DFT results

crystal; space group; method; remark; E_form [eV/atom]
rhombohedral Pt3SO5; R3; DFT-LDA; doubtful: it includes the strain energy of another functional's geometry; -0.71
hexagonal ZrTiOSe; P-6m2; LAK; -; -1.69
cubic Ta2WRu; Fm-3m; r2SCAN meta-GGA; -; -0.32
Mg2Ge2As3P; C2; DFT-LDA; -; -0.25
rhombohedral NaGeAs; R3m; optB88-vdW; -; -0.33
NaSnSb; R3m; mBEEF; -; -0.27
NaGaGeSe3S; P1; PET-OMAD-S (machine-learned potential); -; -0.60
monoclinic CuHgGaTe3; Cm; PET-OMAD-S (machine-learned potential); -; -0.18
monoclinic LaAlTa2O8; P2/m; r2SCAN+rVV10; -; -3.21
hexagonal LiBeSb; P6_3mc; DFT (PBEsol); -; -0.27
trigonal BaCoIrO6; P312; mBEEF; -; -1.54
Au4Te2SeS; Cm; vdW-DF3-opt1; doubtful: it includes the strain energy of another functional's geometry; 0.09